Computed values

TiTa5W6 (001) surface (Immm), film thickness 20.3 Å by DFT-r2SCAN -> electron work function 4.90 eV
Hf3Ti2TaN6 (010) surface (C2/m), film thickness 9.3 Å by DFT-HSE06 -> electron work function 2.89 eV
Sc4ZrTi6Mn5P8 (Cmm2) by DFT-PBEsol -> computed electronic band gap 0.00 eV
Sc2Al3Ge2, film, in (100) orientation,, around 10 Å in thickness, indices relative to the ordered structure's axes, outermost Al exchanged for Ga by DFT-HSE06 -> mean density of states in a window of roughly ±0.2 eV centred on E_F 0.396 states/eV per atom
Sc6NiGa2 (P-62m), neutral V_Ga, 27-atom supercell by DFT-HSE06 -> mean density of states in a window of roughly ±0.4 eV centred on E_F 0.565 states/eV per atom, spin polarization near the Fermi level 31.68 %, net μ_spin per cell 10.73 Bohr magnetons, highest spin magnetic moment among all atomic sites 0.458 Bohr magnetons
YRhNiB2C (I-4m2), (100) surface, 3.6 Å film by DFT-HSE06 -> mean density of states in a window of roughly ±0.2 eV centred on E_F 0.371 states/eV per atom
Y8SiSe3S4 (R-3m), Cl substituting for Se, 1 in 6 by DFT (LDA) (remark: doubtful: it includes the strain energy of another functional's geometry) -> ΔE_sub 0.58 eV
RhPd5 (P4/mmm), (110) surface, 3.9 Å film by DFT-HSE06 -> electron work function 5.06 eV
Sc3Ir2Cu (100) surface (Cmmm), film thickness 9.1 Å by vdW-DF3-opt2 -> mean density of states in a window of roughly ±0.2 eV centred on E_F 0.585 states/eV per atom
Fe5AlSi4 (P4/mmm) by HSE12 -> mean density of states in a window of roughly ±0.2 eV centred on E_F 0.114 states/eV per atom
Sc2Zr2O7 (010) surface (C2/m), film thickness 4.4 Å by optB88-vdW -> surface energy σ 1.29 J/m²
Y2Ni2Ga (Immm), Fe_Ni, 1/12 substitution by DFT-PBEsol -> mean density of states in a window of roughly ±0.4 eV centred on E_F 0.802 states/eV per atom, spin polarization near the Fermi level -3.25 %, highest spin magnetic moment among all atomic sites 1.245 Bohr magnetons